Calculated properties

With derived from AMSET without the carriers' screening of phonons (r2SCAN's bands fitted to HSE06's, with spin-orbit coupling), and from the phonons' Boltzmann equation (r2SCAN), we obtain for BaAgScTe₃ [Pnma, orthorhombic] (temperature: 300) a peak figure of merit with electrons at 600 K for the lattice scaled from 300 K of 0.37.